First-principles data

BeZnGe2As4 in I-4, at 600 K by DFT-r2SCAN => κ_ph ∥ a 13 W/(m·K), LTC along the b-axis 13 W/(m·K), c-axis phonon thermal conductivity k_ph 12 W/(m·K)
GeIrS in P21/c, at a temperature of 600 K by DFT-r2SCAN => κ_ph ∥ a 8.9 W/(m·K), LTC along the b-axis 11 W/(m·K), c-axis phonon thermal conductivity k_ph 10 W/(m·K)